compound  space group  system  functional  result
TiPtNiHg  I-4m2  -  HSE  average DOS within approximately ±0.2 eV of the Fermi level 0.392 states/eV per atom; ⟨v_F⟩ 1.849 10⁵ m/s
hexagonal Sc-Pd-Ni-Ga compound ScPdNiGa  P63mc, no. 186  -  HSE  average DOS within approximately ±0.2 eV of the Fermi level 0.524 states/eV per atom
orthorhombic Sr-Ag-Cu compound Sr4AgCu3  Pmm2, no. 25  +1% uniaxial strain along [100], other dimensions held  GGA-PBEsol  average DOS within approximately ±0.2 eV of the Fermi level 0.553 states/eV per atom; strain-induced change in total energy 0.277 meV per atom; uniaxial stress σ (positive in tension) 0.448 GPa
rhombohedral Pd-Cu-Sn compound Pd2CuSn4  R-3m, no. 166  -  optB88-vdW  average DOS within approximately ±0.2 eV of the Fermi level 0.378 states/eV per atom
orthorhombic Cu-Zn-Ga compound CuZnGa2  Cmcm, no. 63  -3% biaxial strain in the (010) plane, other dimensions held  HSE12+SOC  average DOS within approximately ±0.2 eV of the Fermi level 0.219 states/eV per atom; strain-induced change in total energy 17.34 meV per atom; average in-plane stress (tensile positive) -6.016 GPa
tetragonal Fe-Co-Sn compound FeCoSn4  I422, no. 97  -  PBEsol+SOC  average DOS within approximately ±0.2 eV of the Fermi level 0.739 states/eV per atom; largest local spin magnetic moment μ_spin 1.167 μ_B; magnitude of the largest atomic orbital magnetic moment 0.070 μ_B
hexagonal Sc-Nb-Ni-Al compound ScNbNi4Al2  P-6m2, no. 187  -  TM  average DOS within approximately ±0.2 eV of the Fermi level 0.773 states/eV per atom
PdIn  Pm-3m  +3.6% biaxial strain in the (110) plane, other dimensions held  HSE  average DOS within approximately ±0.2 eV of the Fermi level 0.278 states/eV per atom; ⟨v_F⟩ 13.17 10⁵ m/s